{"formula": "MgAlB4", "sg": "Immm", "case": "(100) surface, 9.1 Å film", "xc": "DFT-LDA", "work function [eV]": 4.85}
{"formula": "orthorhombic HfTaSi₄ (100)", "sg": "#51", "case": "7.2 Å thin film", "xc": "DFT-LDA", "mean distance to the nearest neighbour [Å]": 2.479, "distance between the film's outermost nuclei [Å]": 5.713, "shortest distance between two atoms [Å]": 2.342}